Computed values

According to r2SCAN, an O atom (bonded to 1 In and 2 Ga at 1.85 to 2.10 Å) (the lower in coupling of 2 such) in InGaZnO4 in the amorphous phase (non-defective cell, melt-quench realization 2) (remark: such values missed their lab check; a learned potential made the glass) has a quadrupole coupling C_Q of ¹⁷O of 5.12 MHz and a field-gradient asymmetry η of 0.40.